Calculated properties

With DFT-PBEsol, we obtain for FeNi7 (space group Fm-3m, #225) a lowest ω_opt(Γ) (< 0 if imaginary) of 145.4 1/cm.

Calculations on Ir2GeSb (space group Pmc21) with DFT-HSE06 yield an electronic DOS in a window of about ±0.2 eV centered on the Fermi energy of 0.119 states/eV per atom.

With DFT (LDA), we obtain for AlBa2O6V (space group Fm-3m, #225) (in the Sr2AlVO6 lattice) a theoretical E_g (direct) of 1.560 eV.

Calculations on Cd2S2Se3TeZn4 (space group C2, #5) (in the Mg2Zn4S2TeSe3 lattice) with DFT-HSE06 yield a theoretical E_g (direct) of 2.063 eV.

With SevenNet-l3i5 (machine-learned potential), we obtain for In7NSb6 (space group R3m, #160) a formation enthalpy of 0.05 eV atom⁻¹.

With optB88-vdW, we obtain for HgAsP (space group Cm) an atomic volume of 26.5 A^3/atom.

Calculations on MgCdZn2Te2S2 (space group Cm) with DFT-r2SCAN yield an atomic volume of 26.2 A^3/atom.

Calculations on S5SeSn3 (space group R3, #146) (-2.25% axial strain in the [11-20] direction) with r2SCAN-L yield a theoretical bandgap of 1.36 eV.

Calculations on Co2LaRh (space group R-3m, #166) with SevenNet-0 (machine-learned potential) yield a bulk modulus of 104 GPa.

Calculations on In2GaAsSb2 (space group P3m1) (+1.5% biaxial strain in the (0001) plane) with SG4 (remark: without LO-TO splitting) yield a highest phonon wavenumber at q = 0 (without LO–TO splitting) of 209 1/cm.

Calculations on MgSe6Zn5 (space group P3m1, #156) with DFT-r2SCAN yield a lowest ω_opt(Γ) (< 0 if imaginary) of 30.05 1/cm, a ⟨ε_∞⟩ of 5.924, a zero-frequency electronic refractive index (directional average) of 2.434 and a double refraction (n_e − n_o) of -0.007.

Calculations on PdCu6Zn (space group P4/mmm) with DFT-r2SCAN yield an intrinsic resistivity at 300 K of 3.8 μΩ cm.

Calculations on GaIn4P2As3 (space group Imm2) with r2SCAN50 yield a theoretical E_g (direct) of 2.908 eV.

With DFT-PBEsol, we obtain for Se2Si (space group P3221, #154) an ε_s of 11.4.

With PET-MAD-S 1.6 (machine-learned potential), we obtain for YLuV2Se8 (space group I-4) (+0.75% biaxial strain in the (001) plane) a lowest ω_opt(Γ) (< 0 if imaginary) of 51.85 1/cm.

With DFT-HSE06, we obtain for ordered Hf0.5Zr1.5Pd (space group P4mm, #99) (remark: without LO-TO splitting) a highest phonon wavenumber at q = 0 (without LO–TO splitting) of 230 1/cm.